DFT results

Compound & Space group & Method & Result \\
\hline
NbBr$_{2}$F$_{2}$ & Immm, orthorhombic & r2SCAN+D4 & net moment 0.00 μB per atom \\
YLiS$_{2}$ & R$\bar{3}$m, rhombohedral & HSE06 hybrid DFT & calculated band gap 2.90 eV \\